Calculated properties

MACE-MPA-0 (machine-learned potential) gives BaPb2O3 (C2/c) a shear modulus (Hill average) of 14.18 GPa, a Young's modulus (Hill average) of 37.21 GPa, a highest zone-centre vibration of the computed cell of 469.0 cm⁻¹, a Poisson's ratio (Hill average) of 0.311, a longitudinal speed of sound in a polycrystal of 2.688 km/s and a transverse speed of sound in a polycrystal of 1.407 km/s.
GGA-PBEsol predicts that Cu4TiTe4 (I-42m) (-0.75% uniaxial strain along [110]) (remark: doubtful) has a static dielectric constant of 14.3.
GGA-PBEsol gives Sr2MgBN3 (P4/mmm) a bulk modulus of 79 GPa.
rigid-ion Morse (force field) predicts that NiGeO3 (R3c) (remark: not the ground state) has a bulk modulus of 237 GPa.
Experimentally, CdCu2SiS4 (Pmn21) has a band gap of 2.45 eV (orthorhombic). optB86b-vdW+U predicts that CdCu2SiS4 (Pmn21) has a theoretical band gap of 1.54 eV.
mBEEF predicts that CsGeO6I (P312) (remark: doubtful) has a hole mass (harmonic mean over directions) of 3.564 m_e.
SevenNet-0 (machine-learned potential) predicts that Na3Cd2Cl7 (I4/mmm) has a volume of 27.7 Å³/atom.
When unstrained LaFeO3 (orthorhombic perovskite, Pnma) is measured, the saturation moment per atom is 0.0088 μB (single crystal, in a saturating field, weak ferromagnetic moment of canted antiferromagnet). optB86b-vdW gives rhombohedral LaFeO3 (-2% uniaxial strain along [0001]) a net magnetic moment of 0.66 μB/atom.
r2SCAN+SOC predicts that NbW3CN3 (Amm2) has a volume of 10.4 Å³/atom.
GGA-PBEsol predicts that CrFe2ScN (P4/mmm) has a density of states within about 0.4 eV of the Fermi level of 0.935 states/eV per atom, a spin polarisation near the Fermi level of -10.54 % and a largest spin moment on one atom of 1.056 μB.
r²SCAN gives ZnHgTe2 (P3m1) a formation energy of -0.35 eV/atom.
r2SCAN+D4 predicts that LiAlS2 (P63/mmc) has a lowest optical phonon at the zone centre (negative if imaginary) of -162.3 cm⁻¹, a mean electronic relative permittivity of 4.551, a long-wavelength refractive index (mean over directions) of 2.133 and a birefringence (extraordinary less ordinary index) of -0.276.
r2SCAN+rVV10 predicts that orthorhombic GeSe (-0.5% uniaxial strain along [010]) has a longest distance from Se to its first shell of neighbours of 2.557 Å and a mean transverse strain of 0.255 %.
AFQMC gives ZnAlPTe (R3m) a cohesive energy of 3.288 eV/atom.
MACE-MPA-0 (machine-learned potential) predicts that Mn3Sn (Fm-3m) (remark: not the ground state; without LO-TO splitting) has a highest zone-center phonon frequency of 203 cm-1.
r²SCAN gives K2MoOF5 (I4mm) (remark: doubtful: two programs disagree under PBEsol) a hole mass (harmonic mean over directions) of 7.455 m_e.